Computed values

Within r²SCAN, a C-for-N substitution (CN) in AlGaNP in P-4m2 (on 1 of 8 sublattice sites) is found to have a N(E) within ~0.4 eV of E_F of 0.179 states/eV per atom.

A neutral O vacancy (site 2 of 4) in HfTiV2O8 in Imm2 (36-atom cell) was studied in r²SCAN, where its mean outward displacement of first-shell atoms from the defect site equals 0.262 Å and its maximum host-atom displacement Δr_max equals 0.376 Å.

A W-for-Ta substitution (WTa) in BiTaLi2O6 in R3 (on 1 of 4 sublattice sites) was studied in r²SCAN, where its energy of substitution equals 2.26 eV.

Within GGA-PBEsol, a (010)-oriented NiRu4 surface in Immm (film thickness 5.5 Å) is found to have a surface energy σ of 3.35 J m⁻².

Within r²SCAN, the neutral N vacancy (VN) in Sc3MgN in Pm-3m (supercell size: 35 atoms, reference: pure elements) is found to have a defect formation enthalpy ΔH_f of 4.63 eV.

Al2AsSb in Pm was studied in HSE (remark: doubtful: it includes the strain energy of another functional's geometry), where its E_form equals -0.42 eV per atom.

W substituting for Co in TiCo in Pm-3m (1 in 16) was studied in PBEsol+DMFT, where its long-time d-shell moment in the paramagnet (maximum over sites) equals 0.499 Bohr magnetons and its maximum short-time (τ = 0) d-shell moment equals 1.622 Bohr magnetons.

Within GGA-PBEsol, a neutral C-on-Si antisite (CSi) (site 2 of 2) in MoSi7C8 in I-4m2 (supercell size: 32 atoms, reference: pure elements) (remark: doubtful) is found to have a defect formation enthalpy ΔH_f of 4.13 eV.

Within HSE, the (110) surface of ZrTiFe2 in P4/mmm (8.5 Å film) is found to have an E_vac − E_F of 4.28 eV.

a (001)-oriented AlPt6Y2 surface in C2/m (film thickness 6.0 Å) was studied in optB88-vdW, where its E_vac − E_F equals 5.02 eV.

a (110)-oriented full-Heusler SnPd2Mn surface (film thickness 4.5 Å) was studied in HSE, where its E_vac − E_F equals 4.25 eV.

Within PET-OMat-S (machine-learned potential), SnPb6Se2Te5 in I4mm is found to have an E_form of -0.42 eV per atom.

a (11-20)-oriented delafossite AlCuO2 surface in R-3m (film thickness 5.7 Å) was studied in r²SCAN-L (remark: doubtful: it includes the strain energy of another functional's geometry), where its surface energy σ equals 1.40 J m⁻².

Within r²SCAN+D3(BJ), a sheet of Bi3Se4 in R-3m (2 layers) is found to have a cleavage energy of 0.30 J m⁻².

Within HSE, a (001)-oriented AlV4Se8 surface in F-43m (film thickness 15.1 Å) (remark: doubtful: the cells may be in different spin or electronic states, so their differences needn't come from the stated change) is found to have an EA of 4.99 eV.

Within r²SCAN, a Pb-for-Ag substitution (PbAg) in Ag2CaC2O6 in R-3 (on 1 of 8 sublattice sites) is found to have a total magnetic moment per cell of 1 Bohr magnetons and a maximum spin magnetic moment on a single atom of 0.170 Bohr magnetons.

Within BEEF-vdW, a (101)-oriented NiIr2O6 surface in P42/mnm (film thickness 8.0 Å) is found to have a N(E) within ~0.2 eV of E_F of 0.526 states/eV per atom, a spin polarization P close to the Fermi level of -10.45 % and a maximum spin magnetic moment on a single atom of 0.668 Bohr magnetons.

Within PET-OMat-S (machine-learned potential), CoInAuNi5 in Immm is found to have a mean atomic volume of 12.9 Å3/atom.

Within HSE, a (11-20)-oriented Al5P3AsSb surface in R3m (film thickness 8.0 Å) is found to have a calculated bandgap of 1.50 eV.

A Ca-for-Ba substitution (CaBa) (10-fold site) in Ba3SiO5 in I4/mcm (on 1 of 12 sublattice sites) was studied in DD-r²SCANH, where its calculated largest spacing between adjacent energy levels near the Fermi level equals 6.548 eV and its calculated occupied-unoccupied gap equals 6.548 eV.

Within vdW-DF2, a sheet of Hf5SSe8Te in Cm (1 layer) is found to have an ionization potential (IP) of 5.72 eV.

Within PET-MAD-S 1.6 (machine-learned potential), In3AsS2 in Immm is found to have a mean atomic volume of 22.6 Å3/atom.

Within r²SCAN, S substituting for Sb in CdGaSbSe in R3m (1 in 13) is found to have a calculated largest spacing between adjacent energy levels near the Fermi level of 0.498 eV and a calculated occupied-unoccupied gap of 0.000 eV.

Within WC, Hg2Cd2SiGeSe8 in C2 is found to have a mean atomic volume of 25.1 Å3/atom.